We ran DFT (r2SCAN) on a (111) film of In (approximately 8 Å thick, with Ti on the outermost In sites) and found that its spin polarisation near the Fermi level is 49.62 % and its largest spin moment on one atom is 1.710 μB.

When MoMnN2 (P63/mmc, hexagonal) is calculated with DFT-PBE (remark: doubtful), the spin polarisation near the Fermi level is -12.31 %.

We ran DFT-PBEsol on a (110) film of Al2AgCo (slab thickness of about 8 Å, surface indexed in the ordered cell) (remark: doubtful) and found that its spin polarisation near the Fermi level is -5.40 %.

We ran DFT-PBE on Cr substituting for Mn in MnS2 (Fd-3m) (12.5% Cr) (remark: doubtful: the average over energy may be far from the value at the Fermi level itself, and can even change the other way) and found that its spin polarisation near the Fermi level is 16.77 %.